Computed values

MoWV6 (space group P4/mmm, no. 123) by PBEsol => lowest ω_opt(Γ) (< 0 if imaginary) 127.8 cm^-1, ρab (phonon-limited, 300 K) 13.96 μΩ·cm, c-axis resistivity due to electron-phonon scattering at room temperature 14.02 μΩ·cm, electron-phonon coupling constant λ 0.795, mean free path le of conduction electrons at room temperature 3.455 nm
MgCdCu (space group P4/nmm) by AM05 => density of states within about 0.2 eV of the Fermi energy 0.237 states/eV per atom